Computed values

HSE06 predicts that BeLi2Si4C8 (space group Imm2, no. 44) has a calculated least direct gap of 3.24 eV. r²SCAN predicts that WZnO4 (space group P2/c, no. 13) has a calculated least direct gap of 3.34 eV. rev-vdW-DF2 gives ordered Hf0.5Ti0.5S3 (space group P-1, no. 2) a calculated least direct gap of 0.62 eV. HSE06 gives BeZn2MgO4 (space group I-42m, no. 121) a calculated least direct gap of 3.99 eV. HSE06 gives FeOCl-type TiNBr a calculated least direct gap of 1.57 eV and a calculated band gap with spin-orbit coupling of 1.57 eV. HSE06 predicts that RaBr2 (space group Fm-3m) has a calculated least direct gap of 5.54 eV. HSE06 predicts that Rb5AlO4 (space group P21/c) has a calculated least direct gap of 2.98 eV. HSE06 predicts that Sn17Te7S24Cl20 (space group P1, no. 1) has a calculated least direct gap of 0.35 eV.